First-principles data

Crystal & Symmetry & expt. & Theory & Result \\
\hline
Ca$_{4}$LiSn$_{2}$ & R$\bar{3}$m & - & MS1 & average DOS within approximately ±0.2 eV of the Fermi level 0.409 states/eV per atom \\
Fe$_{3}$Sn$_{2}$ & R$\bar{3}$m & ordered moment = 2.02 μB (rhombohedral, for Fe, 4.2 K) & PBEsol+SOC & average DOS within approximately ±0.2 eV of the Fermi level 0.571 states/eV per atom; max. atomic spin moment m$_{s}$ 2.055 μ_B; largest absolute orbital contribution to an atom's magnetic moment 0.059 μ_B \\